Calculated properties

Co4 Ge1 Sc5 (#123) was studied in PBEsol, where its near-Fermi-level density of states (DOS, window half-width ≈ 0.2 eV) equals 0.479 states/eV per atom, its spin polarization near the Fermi level equals 27.62 %, its maximum local spin moment equals 0.567 μ_B, its magnetocrystalline anisotropy energy (MAE, easy axis positive) equals -0.001 meV/atom, its MAE density (easy axis if positive) equals -0.015 MJ/m³ and its local orbital moment on the most magnetic species equals 0.023 μ_B.

Within r2SCAN, Ge2 Y1 (#141) (-2% isotropic strain within the (001) plane) is found to have a near-Fermi-level density of states (DOS, window half-width ≈ 0.2 eV) of 0.340 states/eV per atom, an E(ε) − E(0) of 8.937 meV/atom and a ⟨σ∥⟩ (tension positive) of -3.409 GPa.

Within PBEsol, Al1 Au1 Hf2 (#139) is found to have a near-Fermi-level density of states (DOS, window half-width ≈ 0.2 eV) of 0.877 states/eV per atom and a mean Fermi velocity ⟨vF⟩ of 4.258 10⁵ m/s.

tetragonal Mo2B (ε_[001] = +1%, uniaxial) was studied in r2SCAN, where its near-Fermi-level density of states (DOS, window half-width ≈ 0.2 eV) equals 0.636 states/eV per atom, its E(ε) − E(0) equals 1.375 meV/atom and its uniaxial stress (tension positive) equals 3.513 GPa.

Within PBEsol, Ni1 Pt1 Rh1 (#156) is found to have a near-Fermi-level density of states (DOS, window half-width ≈ 0.2 eV) of 1.562 states/eV per atom, a spin polarization near the Fermi level of -27.91 % and a maximum local spin moment of 0.900 μ_B.

Ag1 Pd2 Sr2 (#15) was studied in HISS, where its near-Fermi-level density of states (DOS, window half-width ≈ 0.2 eV) equals 0.266 states/eV per atom and its energy relative to the Immm phase equals 9.73 meV/atom.

Co2 Ge3 Hf3 W1 (#38) was studied in LDA, where its near-Fermi-level density of states (DOS, window half-width ≈ 0.2 eV) equals 0.550 states/eV per atom.

Mn3 Rh1 Ti4 (#123) (ε_[110] = -3%, uniaxial) was studied in r2SCAN (remark: doubtful: the average over energy may be far from the value at the Fermi level itself, and can even change the other way), where its near-Fermi-level density of states (DOS, window half-width ≈ 0.2 eV) equals 0.801 states/eV per atom.

Within vdW-DF, Ag5 Pd4 (#12) is found to have a near-Fermi-level density of states (DOS, window half-width ≈ 0.2 eV) of 0.334 states/eV per atom.

Ag2 Cd1 Ga1 La4 (#166) (keeping the La4Ag2InGa lattice) was studied in r2SCAN, where its near-Fermi-level density of states (DOS, window half-width ≈ 0.2 eV) equals 1.118 states/eV per atom.

Al1 Ta1 W2 (#225) was studied in PBEsol+SOC, where its near-Fermi-level density of states (DOS, window half-width ≈ 0.2 eV) equals 0.923 states/eV per atom.

Ti2CoAu (P4/mmm) was studied in HSE06, where its near-Fermi-level density of states (DOS, window half-width ≈ 0.2 eV) equals 0.450 states/eV per atom, its spin polarization near the Fermi level equals 13.15 % and its maximum local spin moment equals 1.787 μ_B.

Within r2SCAN+D3(BJ), Ga2 Sb2 Se3 Te3 (#160) is found to have a near-Fermi-level density of states (DOS, window half-width ≈ 0.2 eV) of 0.105 states/eV per atom.

Ag6 As1 Au2 (#71) was studied in BEEF-vdW, where its near-Fermi-level density of states (DOS, window half-width ≈ 0.2 eV) equals 0.322 states/eV per atom.

Experiment gives unstrained ZrFe2 (MgCu2 type, Fd-3m) an ordered moment of 1.56 μB (for Fe). C15 ZrFe2 (#227) (-1.5% isotropic strain within the (001) plane) was studied in AM05, where its near-Fermi-level density of states (DOS, window half-width ≈ 0.2 eV) equals 0.921 states/eV per atom, its spin polarization near the Fermi level equals -14.19 % and its maximum local spin moment equals 1.651 μ_B.

Al1 Nb2 Ru4 Ti1 (#166) (+1% isotropic strain within the (0001) plane) was studied in r2SCAN, where its near-Fermi-level density of states (DOS, window half-width ≈ 0.2 eV) equals 0.403 states/eV per atom, its E(ε) − E(0) equals 3.820 meV/atom and its ⟨σ∥⟩ (tension positive) equals 3.947 GPa.

Within r2SCAN, Hg4 Se2 Te3 Zn1 (#12) is found to have a near-Fermi-level density of states (DOS, window half-width ≈ 0.2 eV) of 0.450 states/eV per atom.

Ca1 Fe1 Ge1 O6 Sr1 (#216) (keeping the SrCaFeSnO6 lattice) was studied in LDA (VWN), where its near-Fermi-level density of states (DOS, window half-width ≈ 0.2 eV) equals 0.204 states/eV per atom, its spin polarization near the Fermi level equals 69.84 % and its maximum local spin moment equals 3.126 μ_B.

Within PBEsol, In2Te (Cmcm) is found to have a near-Fermi-level density of states (DOS, window half-width ≈ 0.2 eV) of 0.412 states/eV per atom.

Within r2SCAN, Sn1 U1 (#166) is found to have a near-Fermi-level density of states (DOS, window half-width ≈ 0.2 eV) of 1.291 states/eV per atom, a mean Fermi velocity ⟨vF⟩ of 3.454 10⁵ m/s, a spin polarization near the Fermi level of 64.38 % and a maximum local spin moment of 2.122 μ_B.

Within LDA, As1 Hg1 In1 (#12) is found to have a near-Fermi-level density of states (DOS, window half-width ≈ 0.2 eV) of 0.336 states/eV per atom.

Hf4InGaN2 (P-6m2) was studied in PBEsol, where its near-Fermi-level density of states (DOS, window half-width ≈ 0.2 eV) equals 0.306 states/eV per atom.

Within BLYP, Co3Ge2S2 (R-3m) is found to have a near-Fermi-level density of states (DOS, window half-width ≈ 0.2 eV) of 0.626 states/eV per atom, a spin polarization near the Fermi level of 40.26 % and a maximum local spin moment of 0.317 μ_B.

TiZrTaSe6 (P3m1) (+3% biaxial strain in the (0001) plane, other dimensions held) was studied in LDA, where its near-Fermi-level density of states (DOS, window half-width ≈ 0.2 eV) equals 0.466 states/eV per atom.